Simulation summary

Calculations on CsI₂ (space group C2/m) ((100)-plane biaxial strain: -2%) with DD-r2SCANH yield a theoretical band gap of 3.13 eV.
Calculations on MgSc₂HfO₆ (space group R3) with r2SCAN+D3(BJ)-ATM yield an ε_∞ (isotropic average) of 4.066, a long-wavelength index of refraction (isotropic average) of 2.016 and an optical birefringence (extraordinary minus ordinary) of -0.062.
With LAK, we obtain for SrMg₂Sn₂ (space group I4/mmm) (ε = +2.4% along [110], all other strain components zero) a theoretical band gap of 0.00 eV.
With AM05, we obtain for WMoO6 (space group R3m) a CBM effective mass of 0.79 m_0.